Computed values

Within HSE, SrPb$_2$B$_2$O$_6$ [P$\bar{3}$] is found to have a calculated direct band gap of 4.51 eV and a calculated E$_g$^SOC of 4.30 eV.